Calculated properties

| Compound | Case | Method | Remark | Result |
|---|---|---|---|---|
| a-GaSeS (atomic ratio Ga:Se:S = 12:53:35) | - | r2SCAN with HSE06's shift | a learned potential made the glass | n(1550 nm) 2.544 |
| a-Ta26.3Sc3.2O70.5 | - | r2SCAN+rVV10 | a learned potential made the glass | average O Born effective charge Z* -2.44 e; average Sc Born effective charge Z* 3.98 e; average Ta Born effective charge Z* 6.07 e |
| amorphous Ge40S21Te21Se18 | - | r2SCAN+rVV10 | a learned potential made the glass | volumetric mass density 4.49 g/cm³ |
| a-SiC0.127N0.139 (density 2.364 g/cm³) | - | r2SCAN+rVV10 | a learned potential made the glass; this method failed its lab check; its conductivities tend to be low | kAF (T = 300 K) 0.734 W/m·K; thermal diffusivity α at room temperature 0.421 mm²/s |
| a-Si35.3La6.7O12.2N45.8 | - | r2SCAN+rVV10 | a learned potential made the glass | mass per unit volume 3.729 g/cm³; Young modulus 168.107 GPa; average cation coordination number 4.475; average bond distance 1.943 Å; formation energy -1.574 eV atom⁻¹ |
| amorphous Sb5S73Te22 | - | r2SCAN+rVV10 | a learned potential made the glass | mass per unit volume 3.344 g/cm³; Young modulus 14.161 GPa; mean coordination number 2.147; average bond distance 2.322 Å; formation energy 0.092 eV atom⁻¹ |
| a-Nb12.3La12Hf9O66.7 | - | r2SCAN+rVV10 | a learned potential made the glass | Cahill-Pohl minimum thermal conductivity at room temperature 0.80 W/m·K; Cahill-Pohl lower limit to the thermal conductivity at high T 0.87 W/m·K; speed of sound (longitudinal) 4.61 km s⁻¹; shear wave speed 2.27 km s⁻¹ |
| a-SnTeS (atomic ratio Sn:Te:S = 9:74:17) | - | r2SCAN+rVV10 | a learned potential made the glass | harmonic specific heat at 100 K 0.179 kJ/(kg K); harmonic specific heat at 150 K 0.200 kJ/(kg K); harmonic specific heat at 200 K 0.210 kJ/(kg K); harmonic specific heat at 250 K 0.215 kJ/(kg K); harmonic specific heat at room temperature 0.218 kJ/(kg K); harmonic specific heat at 400 K 0.221 kJ/(kg K) |
| a-InGaZnO4 | Te_Ga, average over sites | HSE06 | this method missed its lab check; a learned potential made the glass | Et − EV, vertical transition +2 → +1 2.32 eV; Ec − E_vert(+2→+1) 0.37 eV |
| a-Si21.1La13.6Al3O53N9.4 | - | r2SCAN+rVV10 | a learned potential made the glass | harmonic specific heat at 500 K 0.588 kJ/(kg K); harmonic specific heat at 600 K 0.617 kJ/(kg K) |
| CoScGe amorphous alloy (atomic ratio Co:Sc:Ge = 74:13:13) | - | r2SCAN | a learned potential made the glass | harmonic specific heat at 500 K 0.412 kJ/(kg K); harmonic specific heat at 600 K 0.416 kJ/(kg K) |
| a-Ta25.3Te3.8O70.9 | - | r2SCAN+rVV10 | a learned potential made the glass; this method failed its lab check; its conductivities tend to be low | Allen–Feldman thermal conductivity κAF at T = 100 K 0.339 W/m·K; Allen–Feldman thermal conductivity κAF at T = 150 K 0.448 W/m·K; Allen–Feldman thermal conductivity κAF at T = 200 K 0.524 W/m·K; Allen–Feldman thermal conductivity κAF at T = 250 K 0.579 W/m·K; Allen–Feldman thermal conductivity κAF at T = 400 K 0.674 W/m·K; Allen–Feldman thermal conductivity κAF at T = 500 K 0.706 W/m·K |
| a-Hf19.2Lu10.8Y6.1O63.8 | - | r2SCAN with HSE06's shift | a learned potential made the glass | calculated optical band gap Eg from the Tauc plot 5.463 eV; n(633 nm) 2.042 |
| a-AsTeSe (atomic ratio As:Te:Se = 5:27:68) | - | r2SCAN+rVV10 | a learned potential made the glass; this method failed its lab check; its conductivities tend to be low | Allen–Feldman thermal conductivity κAF at T = 100 K 0.127 W/m·K; Allen–Feldman thermal conductivity κAF at T = 150 K 0.132 W/m·K; Allen–Feldman thermal conductivity κAF at T = 200 K 0.134 W/m·K; Allen–Feldman thermal conductivity κAF at T = 250 K 0.135 W/m·K; Allen–Feldman thermal conductivity κAF at T = 400 K 0.136 W/m·K; Allen–Feldman thermal conductivity κAF at T = 500 K 0.136 W/m·K |
| amorphous In44Ga28Zn28 oxide | - | r2SCAN+rVV10 | a learned potential made the glass | Cahill-Pohl minimum thermal conductivity at room temperature 0.92 W/m·K; Cahill-Pohl lower limit to the thermal conductivity at high T 1.0 W/m·K; speed of sound (longitudinal) 5.02 km s⁻¹; shear wave speed 2.49 km s⁻¹ |
| a-Si3.3Te30O66.7 | - | r2SCAN+rVV10 | a learned potential made the glass | electronic contribution to the dielectric constant 4.48; total static dielectric constant 25.6 |